Computed values

[LDA] rock-salt CsCl (Fm-3m) (remark: doubtful): hole mass (harmonic mean over directions) = 1.756 m_e
[rSCAN] CsSr2AsI2 (P-6m2): hole mass (harmonic mean over directions) = 0.964 m_e
[PBEsol+D3] SnSi4C5 (I-4m2), +1.8% shear strain between [100] and [001]: hole mass (harmonic mean over directions) = 0.535 m_e, energy relative to the unstrained cell = 2.240 meV/atom, shear stress = 3.487 GPa
[PBE] ordered Si0.5Ge0.5O2 (P2_1), +3% biaxial strain in the (001) plane, other dimensions held (remark: doubtful): hole mass (harmonic mean over directions) = 2.877 m_e
[GFN1-xTB (tight binding)] GeSi2N4 (Pm), +1.5% biaxial strain in the (100) plane: hole mass (harmonic mean over directions) = 1.904 m_e, energy relative to the unstrained cell = 4.771 meV/atom, mean in-plane stress, positive in tension = 4.293 GPa
[r2SCAN] Mg5HgS3Te3 (P3m1): hole mass (harmonic mean over directions) = 0.549 m_e
[PBE] Rb3NbSe4 (I-42m), at 1.5 GPa: hole mass (harmonic mean over directions) = 2.383 m_e
[PBE] PbFe2ZrO6 (R3), -1% uniaxial strain along [0001] (remark: doubtful): hole mass (harmonic mean over directions) = 1.645 m_e
[PBE+D4] Ag2GaAlO4 (Pc): hole mass (harmonic mean over directions) = 2.936 m_e
[PBE+D4] K2CaC2O6 (R-3m), -1.5% biaxial strain in the (0001) plane: hole mass (harmonic mean over directions) = 2.183 m_e
[PBEsol+D3(BJ)] CdAlS2Cl (P2/m), at 3 GPa: hole mass (harmonic mean over directions) = 0.966 m_e
[LAK] ordered MoS1.5Se0.5 (P3m1), -1.5% biaxial strain in the (0001) plane: hole mass (harmonic mean over directions) = 0.822 m_e
[LDA] BaSnO2 (Cmc2_1): hole mass (harmonic mean over directions) = 0.665 m_e
[r²SCAN+D3(BJ)] BaLi2S2 (P-3m1): hole mass (harmonic mean over directions) = 0.692 m_e
[TPSS] AgSbHf2O6 (R3) (remark: doubtful): hole mass (harmonic mean over directions) = 2.610 m_e
[rSCAN] Ag2GeS3 (Cmc21): hole mass (harmonic mean over directions) = 0.952 m_e
[r2SCAN] ordered KCl0.5Br0.5 (R-3m), +1% biaxial strain in the (0001) plane, other dimensions held (remark: doubtful): hole mass (harmonic mean over directions) = 1.885 m_e
[mBJ] LaLuAl2O6 (I-42m) (remark: doubtful): hole mass (harmonic mean over directions) = 1.387 m_e
[PBEsol] LaAlSe3 (R-3c): hole mass (harmonic mean over directions) = 0.303 m_e
[LDA] demicheleite-(I) (BiSI), -1.5% uniaxial strain along [100] (remark: doubtful): hole mass (harmonic mean over directions) = 0.651 m_e
[r2SCAN] V2MoO8, two-dimensional structure: hole mass (harmonic mean over directions) = 5.708 m_e
[PBEsol] B5P3As2 (R3m): hole mass (harmonic mean over directions) = 0.261 m_e
[mBJ] LaLu5Al2O12 (Cm) (remark: doubtful): hole mass (harmonic mean over directions) = 2.622 m_e
[LDA] 21R-SiC (R3m), +1% biaxial strain in the (11-20) plane: hole mass (harmonic mean over directions) = 0.682 m_e, energy relative to the unstrained cell = 3.506 meV/atom, mean in-plane stress, positive in tension = 5.489 GPa; vs expt.: unstrained SiC (α, P63mc): hole mass = 1 m_e (weighted average)